Computed values

crystal  symmetry  theory  result
Pb₂SrIrO₆  Fm3̄m  revPBE  computed energy gap 0.00 eV
Mg₂LaTe₃F  P6̄m2  DFT-PBE  mean atomic volume 26.4 Å3/atom